Calculated properties

formula & space group & theory & remark & result \\
\hline
Mn$_{2}$W & P6$_{3}$/mmc & r²SCAN & - & density ρ 12.35 g/cc; E$_{compound}$ − E$_{competing}$ phases 104 meV/atom; cohesive energy 4.70 eV per atom; density of states at the Fermi level 0.68 per eV per atom \\
Bi$_{5}$In$_{2}$Ni$_{3}$ & P$\bar{1}$ & r2SCAN+rVV10 & - & density ρ 9.23 g/cc; E$_{compound}$ − E$_{competing}$ phases 32 meV/atom; cohesive energy 3.33 eV per atom; density of states at the Fermi level 0.28 per eV per atom \\
CaCoInSiV$_{4}$ & I4/mmm & r²SCAN & the magnetic order is undecided & magnetic moment 0.01 μB/atom \\
ZrV2O5 & Pnma & r2SCAN+U & - & E$_{f}$ -2.99 eV per atom \\
B$_{2}$BeFe$_{5}$ & I4/mcm & r²SCAN & - & bulk elastic modulus 203 GPa \\
RbH2SeI & Pmma & r2SCAN+rVV10 & - & bulk elastic modulus 8 GPa \\
Pd$_{6}$S$_{6}$Se$_{2}$V & R3 & r²SCAN & - & volume per atom 18.6 Å3/atom \\
N$_{4}$Ta$_{3}$ & Pnnm & r²SCAN & - & volume per atom 11.5 Å3/atom \\